Computed values

Crystal	System	Method	Remark	Adsorption energy (negative if bound) [eV]
Hf(OMe)4 adsorbed on amorphous SiO2 with 4.1 F per nm²	coverage 0.69 per nm², intact	ωB97M-V//r2SCAN+rVV10	not checked against measurements; one small patch, and a learned potential made the glass; counts from the monomer, though the vapour can be largely dimers; the surface is metastable, as it has a lower form; at best metastable, as a reacted form is lower in r2SCAN+rVV10	-1.31
Si(100)-(2×1) with one Cl on each dimer atom and adsorbed SiH2Cl2	molecular adsorbate, areal density 0.85 nm⁻²	r2SCAN+rVV10	not checked against measurements	-0.24
benzene adsorbed on bare α-Al2O3(0001)	molecular adsorbate, areal density 0.73 nm⁻²	rev-vdW-DF2//r2SCAN+rVV10	-	-0.87
BF3 adsorbed on fluorinated monoclinic HfO2(001) with 7.6 bridging F per nm²	molecular adsorbate, areal density 0.95 nm⁻²	ωB97M-V//r2SCAN+rVV10	not checked against measurements; one of several forms of this termination; the surface is metastable, as it has a lower form	-1.57